{"formula": "Ga2Al2P3As", "sg": "Pm", "case": "+3.6% biaxial strain in the (100) plane, other dimensions held", "xc": "DFT (LDA)", "mean electron effective mass [electron masses]": 0.08}
{"formula": "trigonal NbZrN2", "sg": "P3m1", "xc": "DFT-PBEsol", "volume [Å³ per atom]": 13.9}